At the DD-PBE0 on HSE06 geometries level, Y_Hf-In_Hf in m-HfO2 (charge -1, spin 1/2, about C1 symmetry, nucleus: Hf with 7 O at 2.06 to 2.16 Å, 2.1 Å from the atom with the most spin) (remark: this charge is never the stable one; the isotropic part lacks core polarization) shows an isotropic hyperfine coupling constant of ¹⁷⁷Hf of -21.1 MHz and a ¹⁷⁷Hf dipolar HFC A_dip (A∥ = A_iso + 2A_dip) of -0.66 MHz.